Computed values

According to PBEsol, CaZrF6 in C2/m has an average distance from the Zr site to its 6 nearest neighbors of 2.010 Å.
At the r²SCAN+rVV10 level, PtS2Se2Zr in C2/m shows an average distance from the Zr site to its 6 nearest neighbors of 2.637 Å.